| formula | symmetry | method | result |
|---|---|---|---|
| Mg4In3Ga3 | I-43d | DFT-r2SCAN | electrons per atom (filled shells, Ga 4p) 2.7; band centre from the Fermi level (filled shells, Ga 4p) -3.21 eV |
| C17H18N2O | P-1, No. 2 | r²SCAN+rVV10 | electrons per atom (filled shells, N 2p) 3.4; band centre from the valence band top (filled shells, N 2p) -6.47 eV |
| ordered Hg0.2Cd0.8O | I4/m, No. 87 | DFT-r2SCAN | electrons per atom (filled shells, Hg 5d) 9.9; band centre from the Fermi level (filled shells, Hg 5d) -5.52 eV; electrons per atom (filled shells, Cd 4d) 9.9; band centre from the Fermi level (filled shells, Cd 4d) -7.02 eV; electrons per atom (filled shells, O 2p) 5.3; band centre from the Fermi level (filled shells, O 2p) -2.43 eV |
| MgMnAu6 | C2/m, No. 12 | DFT-r2SCAN | electrons per atom (filled shells, Mn 3d) 5.4; band centre from the Fermi level (filled shells, Mn 3d) -3.60 eV; electrons per atom (filled shells, Au 5d) 9.8; band centre from the Fermi level (filled shells, Au 5d) -4.75 eV |
| BaZnO2 | P3_121, No. 152 | DFT-r2SCAN | electrons per atom (filled shells, Ba 5p) 5.9; band centre from the valence band top (filled shells, Ba 5p) -10.97 eV; electrons per atom (filled shells, Zn 3d) 9.9; band centre from the valence band top (filled shells, Zn 3d) -4.74 eV; electrons per atom (filled shells, O 2p) 5.4; band centre from the valence band top (filled shells, O 2p) -1.74 eV |
| Sr2IrAuC | P4/mmm, No. 123 | DFT-r2SCAN | electrons per atom (filled shells, Ir 5d) 8.0; band centre from the Fermi level (filled shells, Ir 5d) -2.53 eV; electrons per atom (filled shells, Au 5d) 9.9; band centre from the Fermi level (filled shells, Au 5d) -4.29 eV; electrons per atom (filled shells, C 2p) 3.6; band centre from the Fermi level (filled shells, C 2p) -3.21 eV |
| SrRh2O4 | Pmmn, No. 59 | DFT-r2SCAN | electrons per atom (filled shells, Rh 4d) 7.3; band centre from the valence band top (filled shells, Rh 4d) -2.42 eV; electrons per atom (filled shells, O 2p) 5.0; band centre from the valence band top (filled shells, O 2p) -4.46 eV |
| Cs2NiPd3F12 | C2/m, No. 12 | r²SCAN+U | electrons per atom (filled shells, Cs 5p) 6.0; band centre from the valence band top (filled shells, Cs 5p) -6.98 eV; electrons per atom (filled shells, Ni 3d) 8.1; band centre from the valence band top (filled shells, Ni 3d) -2.91 eV; electrons per atom (filled shells, Pd 4d) 8.0; band centre from the valence band top (filled shells, Pd 4d) -2.83 eV |
| Sc3CoAl3Si2 | P-62m, No. 189 | DFT-r2SCAN | electrons per atom (filled shells, Sc 3d) 1.9; band centre from the Fermi level (filled shells, Sc 3d) -2.31 eV; electrons per atom (filled shells, Co 3d) 8.0; band centre from the Fermi level (filled shells, Co 3d) -1.81 eV; electrons per atom (filled shells, Al 3p) 2.4; band centre from the Fermi level (filled shells, Al 3p) -3.84 eV |
| Sm11Ni4In9 | Cmmm, No. 65 | DFT-r2SCAN | electrons per atom (filled shells, Sm 5d) 2.2; band centre from the Fermi level (filled shells, Sm 5d) -1.95 eV; electrons per atom (filled shells, Ni 3d) 8.9; band centre from the Fermi level (filled shells, Ni 3d) -1.88 eV; electrons per atom (filled shells, In 5s) 1.1; band centre from the Fermi level (filled shells, In 5s) -5.75 eV |
| Tl2PbNi2O6 | C2/m, No. 12 | r²SCAN+U | electrons per atom (filled shells, Pb 6p) 0.9; band centre from the Fermi level (filled shells, Pb 6p) -4.65 eV; electrons per atom (filled shells, Ni 3d) 8.2; band centre from the Fermi level (filled shells, Ni 3d) -3.41 eV; electrons per atom (filled shells, O 2p) 4.9; band centre from the Fermi level (filled shells, O 2p) -3.35 eV |
| NdBi2O4I | P4/mmm | DFT-r2SCAN | electrons per atom (filled shells, O 2p) 5.0; band centre from the valence band top (filled shells, O 2p) -2.46 eV; electrons per atom (filled shells, I 5p) 5.5; band centre from the valence band top (filled shells, I 5p) -1.34 eV |
| MnCo2NiN | P4/mmm, No. 123 | DFT-r2SCAN | electrons per atom (filled shells, N 2p) 4.3; band centre from the Fermi level (filled shells, N 2p) -6.87 eV |
| YScGaGe | Amm2 | DFT-r2SCAN | electrons per atom (filled shells, Y 4d) 2.2; band centre from the Fermi level (filled shells, Y 4d) -1.96 eV; electrons per atom (filled shells, Sc 3d) 1.7; band centre from the Fermi level (filled shells, Sc 3d) -1.45 eV; electrons per atom (filled shells, Ga 4s) 1.1; band centre from the Fermi level (filled shells, Ga 4s) -6.45 eV |
| La2NiGaO6 | P2_1/c, No. 14 | r²SCAN+U | electrons per atom (filled shells, Ga 4s) 0.5; band centre from the valence band top (filled shells, Ga 4s) -6.65 eV; electrons per atom (filled shells, Ga 4p) 0.7; band centre from the valence band top (filled shells, Ga 4p) -4.47 eV; electrons per atom (filled shells, O 2p) 4.9; band centre from the valence band top (filled shells, O 2p) -2.75 eV |
| K2LiBP2O8 | P2_1/c, No. 14 | DFT-r2SCAN | electrons per atom (filled shells, O 2p) 5.1; band centre from the valence band top (filled shells, O 2p) -2.61 eV |